Calculated properties

Q: What does RPBE//rev-vdW-DF2 give for the reaction NiCp(NO)* → Ni(NO)* + (Cp)* on Ni-terminated δ-Ni2Si(100) (axes b < a < c) precovered with 5.7 CH3 per nm² (1.05 nm² cell) (remark: the layer rearranges into a higher form than its reference, and a lower one may exist; the clean surface was searched harder than the layer; it binds differently on the clean surface)?
A: The TS energy shift, covered minus clean surface, gas-referenced is 2.27 eV.

Q: What does CCSD(T)//ωB97X-D3(BJ) give for the WF5 + OH dissociation channel of the isolated WF5(OH) molecule (remark: not checked against measurements)?
A: The energy required to break the bond at T = 0 K is 4.12 eV.

Task: estimate the r2SCAN+rVV10 result for AlN:Mg,Zr (16.7 and 16.7 cat%, respectively), layered hexagonal structure with the layers fixed flat (wz (0001) in-plane lattice, ε_∥ = -2%, 1 SQS, Al32Mg8Zr8N48) (remark: not checked against measurements).
Answer: ΔE vs. wurtzite film 395.8 meV per formula unit

Q: What does r2SCAN with semicore states give for an O atom (bonded to 4 Zn at 1.94 to 2.09 Å) in amorphous Ga-Zn mixed oxide with a molar Ga-to-Zn ratio of 1:5 (quenched sample no. 3, free of defects) (remark: such values missed their lab check; a learned potential made the glass)?
A: The ¹⁷O quadrupole coupling C_Q (eQV_zz/h) is -2.56 MHz.

Task: estimate the ωB97X-D3(BJ) result for the reactant complex of the gas-phase protolysis SiF4 + (CH3)3CNH2 → SiF3NHC(CH3)3 + HF (singlet).
Answer: r_Si–F (bond cleaved in the reaction) 1.61 Å, Si-F Mayer bond order (bond broken by the reaction) 1.06, r_H–N (bond cleaved in the reaction) 1.02 Å, H-N Mayer bond order (bond broken by the reaction) 0.95, silicon–nitrogen distance for the bond that the reaction forms 2.08 Å and Mayer bond index of the Si-N bond that the reaction creates 0.62

Task: estimate the r²SCAN result for the vacancy–phosphorus complex (V_Hf–P_Si) in hafnon (hafnium(IV) silicate) (most stable configuration of each charge state) (remark: its two charges lie on unlike sites or axes; not checked against measurements).
Answer: ε(-/3-) − E_v 0.97 eV, pressure coefficient of the (-1/-3) charge transition level with respect to the valence band edge 14 meV/GPa and pressure coefficient of the (-1/-3) transition level relative to the conduction band, as depth below the CBM 10 meV/GPa

Q: What does RPBE give for diffusion of the pair of substitutional S and a vacancy on Si sites along the coincidence interface of tetragonal MoSi2(110) with N-terminated TiN(111) (4:9 surface unit cells, twist angle 0.1°, in-plane strain in TiN of 0.9% and 0.6%) (remark: the same calculation in r2SCAN missed its lab check; an idealized interface)?
A: The ΔE_m ([-111]) is 1.66 eV, the migration barrier in the plane, perpendicular to [-111] is 1.66 eV, the excess migration barrier over bulk for the easiest direction is 0.61 eV and the migration barrier in the easiest direction minus the bulk's, plus the segregation energy is -0.74 eV.

Q: What does RPBE ΔSCF on r2SCAN+rVV10 geometries give for a Br atom (bonded to Ti, and to Si and Co of the surface; one of 2 alike) of intact adsorbed TiBr4 on CoSi2(111) (bare, Si-Co-Si termination) (adsorbed at an areal density of 0.91/nm²) (remark: its lab check passed, but had no case like this; partly dissociated, with a bond stretched by over 18%; at best metastable, as a reacted form is lower)?
A: The BE(Br 3d5/2) relative to the Fermi edge with single-line experimental calibration is 69.22 eV.

Q: What does PBEsol ΔSCF on r2SCAN+rVV10 geometries give for an N atom (in C8H20N2Si; bonded to H, C and Si) of reacted SiH2(NHtBu)2 (split into C8H20N2Si (on Ir) and 2 × H (on Ir)) on clean Ir(111) (adsorbed at an areal density of 0.63/nm²) (remark: not checked against measurements; other products may be lower)?
A: The core-level N 1s binding-energy shift (relative to N bonded to H, C and Si in gaseous SiH2(NHtBu)2, after adding the adsorbate-free surface's work function) is -0.23 eV.

Q: What does HSE give for the nitrogen–nitrogen complex (N_O–N_O) in sinoite (disilicon dinitride oxide) (most stable configuration of each charge state) (remark: the supercell may bias an open shell's anisotropy; not checked against measurements)?
A: The shift of the defect formation energy on -1.5% hydrostatic volume change, q = +1, Fermi level pinned at the valence band maximum is 108 meV, the shift of the defect formation energy on +1.5% hydrostatic volume change, q = +1, Fermi level pinned at the valence band maximum is -96 meV, the E_form(ε_biax = -2%) − E_form(ε_biax = 0), (001) plane, q = +1, E_F = E_V is 276 meV, the E_form(ε_biax = +2%) − E_form(ε_biax = 0), (001) plane, q = +1, E_F = E_V is -249 meV, the ΔE^f (q = +1, E_F = E_v, σ ∥ [100], ε = -1%) is -28 meV and the ΔE^f (q = +1, E_F = E_v, σ ∥ [100], ε = +1%) is 19 meV.

Q: What does rev-vdW-DF2 give for SiH2I adsorbed on the W-precovered (18.5 nm⁻²), Si-terminated (112) surface of tetragonal WSi2 (slab area 1.24 × 10⁻¹⁴ cm² per cell) (remark: this method missed its lab check on clean surfaces; an adsorbed state may be short-lived; the layer is metastable)?
A: The formation energy relative to SiH4(g), HI(g) and H2(g) is -4.03 eV.

Q: What does r2SCAN with half a core hole give for an O atom (neighbours Ga at 1.82 Å (which has 4 O), In at 2.21 Å (7 O), In at 2.22 Å (5 O); 2.97 Å from the defect) at an O vacancy (charge 0; the missing O was bonded to 1 In and 2 Ga; nearest metals In at 1.7 Å, Ga at 1.8 Å, Ga at 2.8 Å, Ga at 3.1 Å and In at 3.3 Å) in amorphous In-Ga mixed oxide with a molar In-to-Ga ratio of 1:2 (1 eV broadening applied, energy calibrant: measured ZnO peak) (remark: not checked against measurements; a learned potential made the glass; includes a lasting rearrangement of the glass)?
A: The O K-edge absorption intensity at the top of peak 1 of 6 (as a cross section) is 0.99 Mb, the O K-edge XANES peak height (absolute cross section, 2nd of 6 peaks) is 0.89 Mb, the O K-edge absorption cross section at the 3rd of 6 peaks is 0.80 Mb, the O K-edge XAS peak cross-section (peak 4 of 6) is 0.94 Mb, the O K-edge XAS peak cross-section (peak 5 of 6) is 0.45 Mb and the O K-edge XAS peak cross-section (peak 6 of 6) is 0.44 Mb.